First-principles data

amorphous InGaZnO₄ cooled from the melt at 3 K/ps, O atom (bonded to 2 In, 1 Ga and 1 Zn; 3.86 Å from the defect) at interstitial H (charge -1; as a hydroxyl; nearest metals Zn at 2.2 Å, In at 2.6 Å, Ga at 2.6 Å, In at 2.7 Å and In at 2.8 Å); r2SCAN (remark: not checked against measurements; a learned potential made the glass; metals trap two of the electrons, and in HSE06 such forms are almost never as stable as charge +1; includes a lasting rearrangement of the glass; without the cell's charged background, about 0.2 eV higher per unit of positive charge; with the core hole its sign may differ); initial-state contribution to the O 1s binding energy shift from the average over O atoms in the defect-free film 0.22 eV; initial-state O 1s core-level shift (CLS) from the same atom's binding energy in the pristine structure 0.04 eV